Calculated properties

According to r2SCAN, ReIrAl4 (F222) has a ΔEf of -0.7 eV per atom.
At the r2SCAN level, Co2GeAs (#187) shows a ΔEf of 0.1 eV per atom.